Simulation summary

- Sc6SeTe8 (P3m1): DFT-HSE06 computed band gap E_g 1.1 eV
- orthorhombic Na2Ga2SeTe3 (Fmm2), on the lattice of In2Ga2SeTe3: LAK computed band gap E_g 1.0 eV
- monoclinic Ag2Cd2InGa (Pm): DFT-HSE06 (remark: doubtful: it relaxed to a cell whose proportions differ from the given one's by over 8%) computed band gap E_g 0.0 eV
- orthorhombic KMn2Cl7 (Cmmm): r²SCAN+rVV10 (remark: not the ground state) computed band gap E_g 0.4 eV